[r²SCAN] BaMg2GaAlN4 (space group I-4): net magnetic moment = 0.00 μB/atom
[r²SCAN] Mg3Sc2Al8Te8S10 (space group R-3m): shear modulus = 14 GPa, Young's modulus = 35 GPa
[r2SCAN+U] Cs9K3Mn2W4O24 (space group P-3m1): formation energy = -2.11 eV/atom
[r²SCAN] NaSbO2 (space group C2/c): calculated band gap = 2.53 eV
[r²SCAN] V2Re (space group I4/mmm): bulk modulus = 263 GPa
[r2SCAN+rVV10, without spin-orbit coupling, over all directions] anorpiment (As2S3) (space group P-1): mean electron effective mass = 0.94 m_e
[r²SCAN] ordered Mn2Ge0.5Si0.5 (space group P2/m): net magnetic moment = 0.00 μB/atom
[r2SCAN+rVV10] Zn3Se2S (space group P3m1), (01-14) surface plane: surface energy = 0.58 J/m2
[r²SCAN] Co2Pd2Pt (space group I4/mmm), (001) surface plane, slab: large: adsorption energy of O by r2SCAN = 1.43 eV
[r²SCAN] Sc8Hf6N9 (space group R3m), dilute O solute: heat of solution of O on N's site = -7.55 eV, heat of solution of O on N's site at saturation = -0.54 eV, change of volume by one atom of O on N's site = -1.6 Å³
[G₀W₀@HSE06] InGaSbAs (space group P3m1), start: HSE06: least direct gap by G0W0 from HSE06 = 0.57 eV, excess of the least direct gap over the band gap by G0W0 from HSE06 = 0.00 eV
[HSE] normal spinel Mg2TiO4: net magnetic moment = 0.00 μB/atom
[r²SCAN] V3Ru2Au2 (space group I4/mmm), (001) surface plane (remark: on (001), next to Au): barrier to splitting gaseous H2O in r2SCAN = 1.35 eV, barrier to splitting adsorbed H2O in r2SCAN = 1.58 eV, transition-state energy for splitting H2O in r2SCAN = 1.35 eV, energy of H2O's fragments side by side in r2SCAN = 0.89 eV
[RPBE] SrRhO3 (space group Pnma), (100) surface: adsorption energy of Cl by RPBE = -0.22 eV
[r2SCAN+rVV10] Mg3S8 (space group R-3): volume = 20.0 Å³/atom
[r²SCAN] Co21PdAl17Te2 (space group I4mm), (001) surface plane: adsorption energy of OH by r2SCAN = 1.05 eV, adsorption energy of H2O by r2SCAN = -0.25 eV, adsorption energy of OH less that of H2O by r2SCAN = 1.30 eV